Simulation summary

Calculations on Ca2MgZn3Sn4 (P-4m2) with DFT-r2SCAN yield a Zn 3d electron count per atom (filled states) of 10, an occupied Zn 3d band centre relative to E_F of -8.03 eV, a Sn 5s electron count per atom (filled states) of 1.7, an occupied Sn 5s band centre relative to E_F of -7.73 eV, a Sn 5p electron count per atom (filled states) of 3.8 and an occupied Sn 5p band centre relative to E_F of -2.93 eV.
Calculations on Ba2LaMg (P4mm) with DFT-r2SCAN yield a Ba 5p electron count per atom (filled states) of 6.0, an occupied Ba 5p band centre relative to E_F of -14.48 eV, a La 5d electron count per atom (filled states) of 2.9, an occupied La 5d band centre relative to E_F of -0.77 eV, a La 4f electron count per atom (filled states) of 0.1 and an occupied La 4f band centre relative to E_F of -0.48 eV.
Calculations on Na2UMo2O10 (P2_12_12_1) with DFT-r2SCAN yield a U 6d electron count per atom (filled states) of 1.6, an occupied U 6d band center relative to the valence band maximum of -3.18 eV, a U 5f electron count per atom (filled states) of 2.6, an occupied U 5f band center relative to the valence band maximum of -1.65 eV, a Mo 4d electron count per atom (filled states) of 3.4 and an occupied Mo 4d band center relative to the valence band maximum of -3.52 eV.
With DFT-r2SCAN, we obtain for Ba2Rh5Ga4 (Fmmm) a Ba 5p electron count per atom (filled states) of 5.9, an occupied Ba 5p band centre relative to E_F of -13.15 eV, a Rh 4d electron count per atom (filled states) of 8.5, an occupied Rh 4d band centre relative to E_F of -2.04 eV, a Ga 4s electron count per atom (filled states) of 1.3 and an occupied Ga 4s band centre relative to E_F of -6.58 eV.